First-principles data

- calcium lead bromide (CaPb2Br6), neutral Br vacancy (next to 1 Ca and 2 Pb) in a sheet, 27 atoms per supercell: WC calculated widest gap near the Fermi level 1.967 eV, calculated gap between filled and empty levels 0.401 eV
- Mn3Al3SiGe2 (space group Fmm2): r2SCAN elastic Debye temperature 663.0 K
- francium rubidium telluride (FrRb3Te2) (space group #115), neutral Rb vacancy (site 3 of 3), vs. pure elements, 24 atoms/cell: LDA (remark: doubtful: it includes the strain energy of another functional's geometry) defect formation energy 2.8 eV
- Ti3N (space group R-3c): r2SCAN lattice constant a 5.132 Å, lattice constant c 14.48 Å, density 4.754 g/cm³, mean distance to the nearest neighbour 2.067 Å, shortest distance between two atoms 2.067 Å
- rock-salt scandium mononitride (space group #225), Nb substituting for Sc, sublattice concentration 1/16: r2SCAN+rVV10 substitution energy 1.2 eV
- LiAlSe2 (space group I-42d), (110) surface, 8.3 Å film: HSEsol ionization energy 6.8 eV
- intermetallic CuInSn2 (space group #123), neutral Sn antisite on the Cu site, 32 atoms per supercell: HSEsol density of states within about 0.4 eV of the Fermi level 0.392 states/eV per atom
- Ta11TiAl3C9 (space group Cm), far pair: r2SCAN shortest distance between the two Ti atoms 7.177 Å
- Hf6CN5 (space group #12), (100)-oriented surface, film thickness 6.8 Å: r2SCAN (remark: doubtful: it includes the strain energy of another functional's geometry) surface energy 1.5 J/m2
- zirconium cobalt boride (ZrCo3B2) (space group #166), Hf substituting for Zr (site 1 of 2), sublattice concentration 1/6: HSE06 substitution energy -0.1 eV
- wurtz-stannite MgCu2SiS4, Te substituting for Mg, sublattice concentration 1/4: r2SCAN calculated widest gap near the Fermi level 1.058 eV, calculated gap between filled and empty levels 1.058 eV; vs observed: undoped MgCu2SiS4 (orthorhombic, Pmn21): band gap = 3.2 eV
- intermetallic Nb2Ru3In (space group #123), (110)-oriented surface, film thickness 9.0 Å: BEEF-vdW density of states within about 0.2 eV of the Fermi level 0.546 states/eV per atom
- cadmium osmium fluoride (CdOsF6) (space group #148), neutral F vacancy, 32 atoms per supercell: PBEsol (remark: doubtful: differences from other cells or methods may come from unequal k-meshes, smearings or other settings) largest spin moment on one atom 1.512 μB
- Ti8ZnSb2 (space group P-1), neutral Ti vacancy (site 3 of 4), 33-atom cell, from the pure elements: MS-PBEl (remark: doubtful: it includes the strain energy of another functional's geometry) defect formation energy 1.6 eV
- intermetallic TiAgIn (space group #194), (11-20)-oriented surface, film thickness 7.0 Å: HSE12s work function 4.5 eV
- Cu2TlAlSe4 (space group I-42m), Ni substituting for Cu, 1 in 8: SOGGA11 (remark: doubtful: the moment doesn't fit the electron count, so bands are partly filled on this k-mesh) net spin moment of the cell 1.305 μB, largest spin moment on one atom 0.824 μB